{"formula": "Hf2FeCu", "sg": "Fm-3m, #225", "xc": "DFT (r2SCAN)", "modulus of the Hf atomic spin moment with SO coupling [μB]": 0.28, "modulus of the Fe atomic spin moment with SO coupling [μB]": 1.54, "net spin moment with SOC [μB per formula unit]": 0.35}
{"formula": "AmTiSiO5", "sg": "Cc, #9", "xc": "r²SCAN+U", "modulus of the Am atomic spin moment with SO coupling [μB]": 5.43, "modulus of the Ti atomic spin moment with SO coupling [μB]": 0.51}
{"formula": "FeCuSb", "sg": "C2/m, #12", "xc": "DFT (r2SCAN)", "modulus of the Fe atomic spin moment with SO coupling [μB]": 2.69}
{"formula": "Sr2EuSbBr3", "sg": "P4/mmm", "xc": "r²SCAN+rVV10", "modulus of the Eu atomic spin moment with SO coupling [μB]": 6.90}
{"formula": "EuAu5Ga", "sg": "I-4m2", "xc": "DFT (r2SCAN)", "modulus of the Eu atomic spin moment with SO coupling [μB]": 6.71, "net spin moment with SOC [μB per formula unit]": 6.93}
{"formula": "GdIrBN", "sg": "P4/nmm, #129", "xc": "DFT (r2SCAN)", "modulus of the Gd atomic spin moment with SO coupling [μB]": 6.85}
{"formula": "TlPb2PuCl8", "sg": "P2/m, #10", "xc": "r²SCAN+U", "modulus of the Pu atomic spin moment with SO coupling [μB]": 4.56, "net spin moment with SOC [μB per formula unit]": 4.86}
{"formula": "Fe2CoPt6", "sg": "Fmmm, #69", "xc": "DFT (r2SCAN)", "modulus of the Fe atomic spin moment with SO coupling [μB]": 3.42, "modulus of the Co atomic spin moment with SO coupling [μB]": 2.18, "modulus of the Pt atomic spin moment with SO coupling [μB]": 0.37, "net spin moment with SOC [μB per formula unit]": 10.89}
{"formula": "CsHg2UI6", "sg": "R-3, #148", "xc": "r²SCAN+U", "modulus of the U atomic spin moment with SO coupling [μB]": 1.42}
{"formula": "Cs3Sr2UO6", "sg": "C2/m, #12", "xc": "r²SCAN+U", "modulus of the U atomic spin moment with SO coupling [μB]": 0.84, "net spin moment with SOC [μB per formula unit]": 0.94}
{"formula": "KNaWCl6", "sg": "P-31c, #163", "xc": "r²SCAN+U+rVV10", "modulus of the W atomic spin moment with SO coupling [μB]": 1.23, "net spin moment with SOC [μB per formula unit]": 1.94}
{"formula": "Gd2PuO6", "sg": "Immm, #71", "xc": "r²SCAN+U", "modulus of the Gd atomic spin moment with SO coupling [μB]": 6.82, "modulus of the Pu atomic spin moment with SO coupling [μB]": 2.18, "net spin moment with SOC [μB per formula unit]": 15.86}
{"formula": "TaFe2Ir", "sg": "P4/mmm", "xc": "DFT (r2SCAN)", "modulus of the Fe atomic spin moment with SO coupling [μB]": 2.36}
{"formula": "Th2Fe17", "sg": "R-3m", "xc": "DFT (r2SCAN)", "modulus of the Th atomic spin moment with SO coupling [μB]": 0.43, "net spin moment with SOC [μB per formula unit]": 42.83}
{"formula": "Ra2CdNpO6", "sg": "Fm-3m, #225", "xc": "r²SCAN+U", "modulus of the Np atomic spin moment with SO coupling [μB]": 0.98}
{"formula": "LiAcPuO5", "sg": "C2/c, #15", "xc": "r²SCAN+U", "modulus of the Pu atomic spin moment with SO coupling [μB]": 1.84}
{"formula": "NiMnTe6", "sg": "R-3, #148", "xc": "DFT (r2SCAN)", "modulus of the Mn atomic spin moment with SO coupling [μB]": 3.71}
{"formula": "WCrMnGa", "sg": "F-43m, #216", "xc": "DFT (r2SCAN)", "modulus of the W atomic spin moment with SO coupling [μB]": 0.54, "modulus of the Cr atomic spin moment with SO coupling [μB]": 1.51, "modulus of the Mn atomic spin moment with SO coupling [μB]": 1.19, "net spin moment with SOC [μB per formula unit]": 2.01}
{"formula": "Fr2CuMoCl6", "sg": "Fm-3m, #225", "xc": "r²SCAN+U+rVV10", "modulus of the Mo atomic spin moment with SO coupling [μB]": 2.23}
{"formula": "LiTlNbF6", "sg": "P-31c, #163", "xc": "DFT (r2SCAN)", "modulus of the Nb atomic spin moment with SO coupling [μB]": 0.49, "net spin moment with SOC [μB per formula unit]": 1.00}
{"formula": "Y8NiAu2", "sg": "C2/m, #12", "xc": "DFT (r2SCAN)", "modulus of the Ni atomic spin moment with SO coupling [μB]": 0.56}
{"formula": "Sr2CuNpS5", "sg": "Cmc21", "xc": "DFT (r2SCAN)", "modulus of the Cu atomic spin moment with SO coupling [μB]": 0.18, "modulus of the Np atomic spin moment with SO coupling [μB]": 2.41}
{"formula": "MnCrI4", "sg": "C2/m", "xc": "r²SCAN+U+rVV10", "modulus of the Mn atomic spin moment with SO coupling [μB]": 4.58, "modulus of the Cr atomic spin moment with SO coupling [μB]": 3.73, "net spin moment with SOC [μB per formula unit]": 0.99}
{"formula": "TlPu3Br8", "sg": "R-3m, #166", "xc": "r²SCAN+rVV10", "modulus of the Pu atomic spin moment with SO coupling [μB]": 5.12, "net spin moment with SOC [μB per formula unit]": 16.58}
{"formula": "K2HgAcF8", "sg": "P-1, #2", "xc": "DFT (r2SCAN)", "modulus of the Hg atomic spin moment with SO coupling [μB]": 0.32, "net spin moment with SOC [μB per formula unit]": 0.97}
{"formula": "Yb2CuGe4O12", "sg": "P-1, #2", "xc": "DFT (r2SCAN)", "modulus of the Yb atomic spin moment with SO coupling [μB]": 0.87, "modulus of the Cu atomic spin moment with SO coupling [μB]": 0.70, "net spin moment with SOC [μB per formula unit]": 0.83}
{"formula": "Ac4RhO7", "sg": "C2/m", "xc": "DFT (r2SCAN)", "modulus of the Rh atomic spin moment with SO coupling [μB]": 0.59, "net spin moment with SOC [μB per formula unit]": 0.99}
{"formula": "HgPaSnI6", "sg": "P-31c, #163", "xc": "r²SCAN+rVV10", "modulus of the Pa atomic spin moment with SO coupling [μB]": 0.96}
{"formula": "BaFe4Sb2O12", "sg": "I4/m, #87", "xc": "r²SCAN+U", "modulus of the Fe atomic spin moment with SO coupling [μB]": 3.95}
{"formula": "Fe2NiIr", "sg": "Pmmm, #47", "xc": "DFT (r2SCAN)", "modulus of the Fe atomic spin moment with SO coupling [μB]": 3.19, "modulus of the Ni atomic spin moment with SO coupling [μB]": 0.86}
{"formula": "VSn", "sg": "I4/mmm, #139", "xc": "DFT (r2SCAN)", "modulus of the V atomic spin moment with SO coupling [μB]": 1.40}
{"formula": "PaPu4O10", "sg": "I4/m, #87", "xc": "r²SCAN+U", "modulus of the Pu atomic spin moment with SO coupling [μB]": 3.69, "net spin moment with SOC [μB per formula unit]": 16.39}